formula, case, method, remark, "Si 2p3/2 binding energy (referenced to the vacuum level of the adsorbate-free surface, calibrated to one measured line) [eV]", ΔEB(Si 2p3/2) relative to the substrate line [eV]
clean (101̄0) surface of β-Si₃N₄, "surface Si atom (bonded to 3 N, and to Cl of the adsorbate; 0.4 Å above the adsorbate-free surface's top heavy atom; Si-N 1.69 to 1.76 Å, Si-adsorbate Cl 2.04 Å; one of 2 alike) beside reacted ZrCl4 (split into Cl2Zr (on N and Si) and 2 × Cl (on Si)), adsorbate coverage of 0.76 per nm²", PBEsol ΔSCF on r2SCAN+rVV10 geometries, "its lab check passed, but had no case like this; other products may be lower", 107.83, 0.56
Si₀.₅Ge₀.₅(100)-(2×1):H with one H per dimer atom, "Si atom (in Cl3Si; bonded to 3 Cl, and to Si of the surface) of the adsorbed product of the step Si-H* + SiCl4 → Si-SiCl3* + HCl, adsorbate coverage of 0.82 per nm²", HSE06 ΔSCF on r2SCAN+rVV10 geometries, "its lab check passed, but had no case like this; one random arrangement of the alloy; the product may have lower forms", 107.05, 3.05